DFT results

LAK on r2SCAN geometries gives an O atom (bonded to 1 In and 2 Ga; 2.55 Å from the defect) at an O vacancy holding one H (charge -1; as H on metal; the missing O was bonded to 3 In and 1 Ga; nearest metals In at 1.6 Å, In at 1.8 Å, In at 2.2 Å, Zn at 3.5 Å and Ga at 3.6 Å) in amorphous InGaZnO4 (remark: such values missed their lab check; a learned potential made the glass; metals trap two of the electrons, and in HSE06 such forms are almost never as stable as charge +1; the sign means little, as η is near 1) a C_Q(¹⁷O) of 4.41 MHz.